Calculated properties

We ran ωB97M-V//r²SCAN+rVV10 on the reaction Mo(NtBu)2(NMe2)* + H2 → MoH(NtBu)(NHtBu)(NMe2)* on amorphous HfO₂ slab with a surface OH density of 6.7 nm⁻² after a single ligand exchange between (NtBu)2(NMe2)2Mo and O-H* giving O-Mo(NtBu)2(NMe2)* and Me2NH (2.39 nm² supercell) (remark: not checked against measurements; one patch of a glass that a learned potential made; other bonds change too; the reference surface relaxed to a lower form) and found that its activation barrier (from the adsorbed state) is 1.51 eV, its transition-state energy (relative to the separated reactants) is 1.42 eV and its reaction energy (from the separated reactants to the adsorbed products) is -0.02 eV.